- Pb<sub>2</sub>SrBr<sub>6</sub> (C2/m, monoclinic): DD-r2SCANH calculated band gap 4.27 eV
- Co<sub>4</sub>Rh<sub>3</sub> (Imm2, orthorhombic): MACE-MPA-0 (machine-learned potential) volume 12.6 Å³ per atom
- InAlPt<sub>3</sub>Pd<sub>3</sub> (C2/m, monoclinic): HSE06 hybrid DFT density of states within about 0.4 eV of the Fermi level 0.545 states/eV per atom, shear modulus (Hill average) 62.87 GPa, Young's modulus (Hill average) 170.5 GPa, energy of mixing from Pd6AlIn and Pt6AlIn in the Fm-3m structure 3.802 meV/atom, Poisson's ratio (Hill average) 0.356, longitudinal speed of sound in a polycrystal 4.450 km/s
- Li<sub>2</sub>RbF<sub>3</sub> (I4/mmm, tetragonal): HSE06 hybrid DFT energy of formation -2.95 eV per atom
- Sn<sub>6</sub>Ru<sub>17</sub>FeSc<sub>12</sub> (P-31m, trigonal): HSE06 hybrid DFT density of states within about 0.4 eV of the Fermi level 0.404 states/eV per atom, spin polarisation near the Fermi level -1.89 %, largest spin moment on one atom 3.166 μB
- SrBiBS4 (P-1), neutral S-on-Bi antisite, 28-atom cell, from the pure elements: MS0 (remark: doubtful: it includes the strain energy of another functional's geometry) defect formation energy 1.80 eV
- Bi3AsS3 (P21/m), (010) surface, 6.2 Å film: GGA-PBEsol surface energy 0.61 J/m²
- GeSiCSn (Pmm2, orthorhombic), (010) slab, t<sub>film</sub> = 5.6 Å: HSE12s density of states within about 0.2 eV of the Fermi level 0.326 states/eV per atom
- Ru3CoRh2Al6 (Cmmm), neutral Al vacancy (14-fold site), 36-atom cell, from the pure elements: HSE06 hybrid DFT (remark: doubtful: it includes the strain energy of another functional's geometry) defect formation energy 5.26 eV
- Zr4InGeN2 (P-6m2): HISS density of states within about 0.4 eV of the Fermi level 0.344 states/eV per atom
- PdPt<sub>2</sub>Te<sub>6</sub> (P-31m, trigonal), (11-20) slab, t<sub>film</sub> = 10.5 Å: SevenNet-0 (machine-learned potential) (remark: doubtful: the cell, or its vacuum, may be too small for this result) surface energy 0.18 J/m²
- tetragonal cesium perrhenate (I4<sub>1</sub>/amd, tetragonal): r2SCAN meta-GGA volume 21.5 Å³ per atom
- Zn<sub>9</sub>Cu<sub>3</sub>Mg (P-1, triclinic), neutral magnesium antisite on the zinc site (14-fold site), cell size N<sub>atoms</sub> = 26: r2SCAN meta-GGA mean outward shift of the defect site's first shell of neighbours 0.026 Å, largest shift of a host atom 0.214 Å
- ordered Ga<sub>2</sub>Se<sub>1.5</sub>Te<sub>1.5</sub> (Cm, monoclinic), (010) slab, t<sub>film</sub> = 8.1 Å: rMS-RPBEl (remark: doubtful: it includes the strain energy of another functional's geometry) surface energy 0.17 J/m²
- GaPtSr (P-6m2, hexagonal), mercury-on-gallium substitution, on 1 of 8 sublattice sites: r2SCAN meta-GGA density of states within about 0.4 eV of the Fermi level 0.549 states/eV per atom
- Sn<sub>2</sub>Pb<sub>3</sub>S<sub>3</sub>Se<sub>2</sub> (I4mm, tetragonal), (100) slab, t<sub>film</sub> = 8.4 Å: GGA-PBEsol electron affinity 3.66 eV
- SrAg3Al2 (P6/mmm): r2SCAN meta-GGA lattice constant a 5.792 Å, lattice constant c 4.266 Å
- AlCoMnB<sub>2</sub> (Amm2, orthorhombic), (010) slab, t<sub>film</sub> = 5.8 Å: HSEsol (remark: doubtful: it includes the strain energy of another functional's geometry) surface energy 3.34 J/m²
- CsHg2TlTe4 (I222): mTASK median energy of the optical transitions 4.389 eV
- MnCa<sub>5</sub>P<sub>4</sub> (Cm, monoclinic), (010) slab, t<sub>film</sub> = 6.1 Å: HSE06 hybrid DFT (remark: not the ground state) largest spin moment on one atom 4.223 μB
- tribarium tungstate (C2/m, monoclinic), arsenic-on-oxygen substitution (3-fold site), on 1 of 24 sublattice sites: r2SCAN meta-GGA (remark: doubtful) substitution energy 5.22 eV
- ZrSSe (Pmn2<sub>1</sub>, orthorhombic), neutral missing selenium atom (site 2 of 2), cell size N<sub>atoms</sub> = 24: SOGGA (remark: doubtful: the moment doesn't fit the electron count, so bands are partly filled on this k-mesh) net spin moment of the cell 1.76 μB, largest spin moment on one atom 0.262 μB
- CrPt6Sb (P4/mmm), neutral Cr vacancy, 32-atom cell: r2SCAN meta-GGA mean outward shift of the defect site's first shell of neighbours -0.044 Å, largest shift of a host atom 0.095 Å
- calcium hexafluorotitanate (Fm-3m, cubic), (001) slab, t<sub>film</sub> = 4.1 Å: GW (G₀W₀@PBEsol) calculated band gap 10.47 eV